Calculated properties

| Formula | Symmetry | Method | Result | experiment |
|---|---|---|---|---|
| RbNi4Sb12 | Im-3, cubic | DFT (r2SCAN) | theoretical bandgap energy 0.00 eV | - |
| Cs2O2 (cesium peroxide) | Immm, orthorhombic | DFT (r2SCAN) | formation enthalpy -1.14 eV/atom | formation enthalpy -120.5 kcal/mol, or -1.306 eV/atom |